With B2GP-PLYP-D3(BJ)//ωB97X-D3(BJ), we obtain for the ionizing collision of an electron with a free PCl2(NiPr2) molecule producing PCl(NiPr2) + Cl⁺ + 2e (remark: not checked against measurements) a thermodynamic energy threshold E_thr at 0 K of 16.33 eV.
With binary-encounter-Bethe (BEB) theory on Hartree-Fock orbitals with an ωB97M-V threshold, we obtain for gaseous SnH3Br (name: bromotrihydridotin) (remark: this method missed its lab check) a peak value of the total electron ionisation cross-section Q_ion of 9.46 Å².